First-principles data

Compound, System, Method, Remark, Segregation energy from an interstitial site in bulk NiAl (negative if bound) (most stable site) [eV]
H interstitial at the Σ5 (310)[001] symmetric tilt grain boundary in CsCl-type NiAl, one segregated atom for every 0.78 nm² of boundary, r2SCAN meta-GGA, not checked against measurements, -0.80